DFT results

- the gas-phase abstraction WF6 + SiH3 → WF5 + SiH3F: ωB97X-D3(BJ) ΔSr(T = 298 K, P = 1 bar) 43.7 J/(mol K), change in zero-point energy on reaction 5.7 kJ/mol
- a Mo vacancy near the interface of h-BN on monolayer MoS2, 3.1 Å into the monolayer MoS2 from interface 2, at a site bonded to 6 S: r2SCAN+rVV10 (remark: one site in one model; the carrier is trapped on other atoms nearby; not converged with the cell's size; a broken-symmetry spin state; the same calculation in HSE06 missed its lab check) (+1/0) charge transition level above the VBM of monolayer MoS2 0.05 eV, (0/-1) charge transition level above the VBM of monolayer MoS2 0.79 eV, (-1/-2) charge transition level above the VBM of monolayer MoS2 1.41 eV
- P21/c monoclinic phase of ZrO2 with Pr dopants at 6.25% of cation sites and charge-neutralizing O vacancies at 1.56% of sites, stress-free, one quasi-random Zr30Pr2O63 cell: r²SCAN (remark: not checked against measurements) mean electronic dielectric constant 4.81
- otherwise H-covered Si(110), reaction B(CH3)3(g) → B(CH3)2* + CH3* (dissociative adsorption) at two bonded surface atoms (bare Si and bare Si), 1.25 nm² cell: RPBE//r2SCAN+rVV10 (remark: not checked against measurements) adsorption energy of the reactant before it reacts (negative values mean binding) 0.22 eV, ΔE_rxn from the separated reactants to the product -0.93 eV
- bare Cu(111), reaction Ru(EtCp)2 → C14H17Ru* + H* (by C-H scission; Ru(EtCp)2 = bis(ethylcyclopentadienyl)ruthenium) at a full inhibitor layer of 1-octanethiol (bound by OctSH → C8H17S* + ½ H2; 6.1 per nm²), 1.48 nm² cell, gas at 10 Pa: transition-state theory on optB88-vdW//r2SCAN+rVV10 (remark: not checked against measurements; a structure isn't fully relaxed; a surface atom is drawn up, over an unknown barrier; from a constrained structure, not a true saddle; the final products' energy is unknown; with estimated vibrations) log10 of the site-normalised net rate (s⁻¹) at 150 °C, parallel reactions not considered -102.9, log10 of the site-normalised net rate (s⁻¹) at 250 °C, parallel reactions not considered -83.4, log10 of the site-normalised net rate (s⁻¹) at 350 °C, parallel reactions not considered -70.0
- cubic InP [F-43m], platinum substituting for indium, charge -1, no free-carrier scattering, 1e20 defects/cm³: HSE06 (partly with r2SCAN force constants) + T-matrix and Boltzmann transport (remark: the same calculation in r2SCAN missed its lab check on dopants that give free carriers; rough, as its electronic state depends on the k-points; the force constants are rough) average defect scattering rate of 0.5 THz phonons from mass contrast alone 0.024 ns⁻¹, average defect scattering rate of 1 THz phonons from mass contrast alone 0.71 ns⁻¹, average defect scattering rate of 1.5 THz phonons from mass contrast alone 16 ns⁻¹, average defect scattering rate of 2 THz phonons from mass contrast alone 28 ns⁻¹, average defect scattering rate of 3 THz phonons from mass contrast alone 14 ns⁻¹
- defect complex of an oxygen vacancy and an added fluorine atom near the a-SiO2/a-InGaZnO4 heterointerface (model 2), 1.8 Å into the amorphous SiO2 from interface 2: HSE (remark: one site in one model) total spin moment in charge state +1 0.00 μ_B, closest-neighbor bond length of the F atom, to Si, charge state +1 1.607 angstrom, IAO charge of the F atom, charge state +1 -0.53 e
- In-Ga-Zn oxide (amorphous, 1:2:1 metal atomic ratio), O atom (bonded to 3 In and 1 Ga at 1.95 to 2.22 Å), defect-free, quenched sample 3: HSE06 on r2SCAN geometries (remark: such values missed their lab check; a learned potential made the glass) nuclear quadrupole coupling constant C_Q of ¹⁷O 1.52 MHz